First-principles data

- ZrSc2 in No. 12: r2SCAN, from the optical spectrum plasma frequency of the conduction electrons 2.52 eV
- Ga2CoZr6 in No. 189: r2SCAN, from the optical spectrum plasma frequency of the conduction electrons 3.66 eV
- InMgSc in No. 194: r2SCAN+rVV10, from the optical spectrum plasma frequency of the conduction electrons 3.01 eV
- Zn3Ni12Hf in No. 123: r2SCAN, from the optical spectrum plasma frequency of the conduction electrons 3.50 eV
- YCa2Se3 in No. 164, wavelength: 633, thickness: 10: PBEsol, from the optical spectrum plasma frequency of the conduction electrons 3.34 eV
- Pd2CsSb in No. 59: r2SCAN+rVV10, from the optical spectrum plasma frequency of the conduction electrons 3.79 eV
- Mn3Co4Ge6 in Cmm2: r2SCAN, from the optical spectrum plasma frequency of the conduction electrons 2.72 eV
- Nb2S in No. 12: r2SCAN, from the optical spectrum plasma frequency of the conduction electrons 2.65 eV
- MgBaSb2 in No. 139: r2SCAN+rVV10, from the optical spectrum plasma frequency of the conduction electrons 3.26 eV
- Bi3S4 in No. 166: r2SCAN, from the optical spectrum plasma frequency of the conduction electrons 2.88 eV
- Y6In2O in Fm-3m, wavelength: 555, thickness: 200: PBEsol, from the optical spectrum plasma frequency of the conduction electrons 2.98 eV
- TmTaSi in P4/nmm: r2SCAN, from the optical spectrum plasma frequency of the conduction electrons 3.76 eV
- Rh4Mg9Sc11 in No. 65: r2SCAN, from the optical spectrum plasma frequency of the conduction electrons 2.46 eV
- Cu3Ir in No. 221: r2SCAN, from the optical spectrum plasma frequency of the conduction electrons 5.27 eV
- Cd2Na7 in No. 164: r2SCAN+rVV10, from the optical spectrum plasma frequency of the conduction electrons 5.07 eV
- ZnHf2 in No. 139: r2SCAN+rVV10, from the optical spectrum plasma frequency of the conduction electrons 4.33 eV